Computed values

When YAuSi2 (space group Cmcm) is calculated with r²SCAN, the reflectivity (450 nm) is 54 %, the reflectivity (550 nm) is 54 %, the reflectivity (633 nm) is 53 % and the reflectivity (650 nm) is 54 %.

We ran r²SCAN on LaTiNbO6 (space group Pna21, #33) and found that its average QTAIM charge of La is 2.23 e, its average QTAIM charge of Ti is 2.35 e, its average QTAIM charge of Nb is 2.86 e and its average QTAIM charge of O is -1.24 e.